crystal, theory, remark, "200 °C forward rate constant, log10(k/s⁻¹)", "300 °C forward rate constant, log10(k/s⁻¹)", "400 °C forward rate constant, log10(k/s⁻¹)", "common logarithm of the rate constant of the back reaction in s⁻¹ per site, at 300 °C and unit coverages"
dissociation of adsorbed CH3C(CH)OH into CH3C(CH)O* and H* on Si-terminated NiSi2(111), harmonic transition-state theory on rev-vdW-DF2, this method missed its lab check on barriers, 6.0, 7.1, 7.9, 1.0